First-principles data

compound & space group & case & theory & remark & result \\
\hline
Sc2AlN3 & P21/m & (100) surface, 5.3 Å film & DFT-r2SCAN & - & surface energy γ 3.68 J/m2 \\
ZrNi$_4$In & F$\bar{4}$3m, No. 216 & - & vdW-DF-C09 & - & DOS near E$_F$ (about ±0.4 eV) 0.846 states/eV per atom \\
TiRhCu$_4$ & F$\bar{4}$3m, No. 216 & substitutional Sc impurity at the Ti site, 1/4 substitution & PET-OMAD-S (machine-learned potential) & - & substitutional energy -0.60 eV \\
Np$_2$Pd$_2$In & P4/mbm, No. 127 & - & DFT-HSE06 & not the ground state & DOS near E$_F$ (about ±0.2 eV) 0.497 states/eV per atom; spin polarization near the Fermi level 8.27 %; maximum site-projected spin moment 3.646 μ_B \\